We ran HSE06@PBE on a (11-20) slab of rubidium hexafluoroarsenate(V) (RbAsF6) in R-3, #148 (7.6 Å slab) and found that its VBM depth below vacuum is 11.30 eV.
We ran DFT-PBEsol on the (110) Sb4Se3Te3 surface in P-1, #2 (14.0 Å slab) and found that its specific surface energy is 0.32 J/m^2.
We ran DFT-PBE on the (10-10) Mg5Au surface in R32, #155 (9.3 Å slab) (remark: doubtful) and found that its near-Fermi-level density of states (DOS, window half-width ≈ 0.2 eV) is 0.403 states/eV per atom.
When the (10-10) AgLiCl2 surface in R-3m, #166 (8.6 Å slab) is calculated with DFT-PBE, the conduction band minimum below the vacuum level is 3.94 eV.
We ran PET-MAD-S 1.6 (machine-learned potential) on AuCdSn2 in P-3m1, #164 and found that its Hill shear modulus is 14.27 GPa, its VRH Young's modulus is 39.47 GPa, its C11 is 81.62 GPa, its C12 is 47.68 GPa, its C13 is 41.53 GPa and its C33 is 81.04 GPa.
We ran revTPSS on the (010) surface of SnPb2Mg3Se6 in C2/m (18.5 Å film) and found that its VBM depth below vacuum is 4.00 eV.
We ran HSE06@PBE on the (010) Sn2STe surface in Cm, #8 (8.5 Å slab) and found that its calculated VBM–CBM gap is 1.09 eV.
We ran HSE06@PBE on the (100) Ga2AlAs3 surface in Imm2, #44 (4.0 Å slab) and found that its calculated VBM–CBM gap is 2.39 eV.
When IrCu2Al3 in Cmmm, #65 is calculated with rSCAN, the near-Fermi-level density of states (DOS, window half-width ≈ 0.4 eV) is 0.234 states/eV per atom.
We ran PBE+D3(BJ) on the (110) half-Heusler magnesium silver antimonide surface (11.4 Å slab) and found that its near-Fermi-level density of states (DOS, window half-width ≈ 0.2 eV) is 0.176 states/eV per atom.
When a slab cut parallel to the (110) plane of ruthenium monoaluminide (RuAl) (~12 Å thick, outermost Al replaced by Zr) is calculated with DFT-r2SCAN, the near-Fermi-level density of states (DOS, window half-width ≈ 0.2 eV) is 0.741 states/eV per atom.
We ran DFT-PBE on a slab cut parallel to the (001) plane of Cu3Al2 (thickness ≈ 10 Å, indexed as {103} in the underlying tetragonal cell, Sn substituted for the outermost Al) (remark: doubtful) and found that its near-Fermi-level density of states (DOS, window half-width ≈ 0.2 eV) is 0.294 states/eV per atom.